First-principles data

compound	system	functional	remark	reaction energy per molecule (from the uncoated surface and the gas, negative if favourable) [eV]	reaction energy per area (from the uncoated surface and the gas, negative if favourable) [eV/nm²]
bare β-Ga₂O₃(010)	ordered monolayer of the phosphonic acid C4H11O3P (R-PO(OH)2 → RPO3H* + H*, R = butyl, H* on a surface anion), molecules packed at 2.91 per nm², 2 to a cell	rev-vdW-DF2	not checked against measurements; the uncoated surface has a lower, rebuilt form; protons moved, so the layer isn't quite the equation's product; includes a rearrangement of the surface	-4.00	-11.6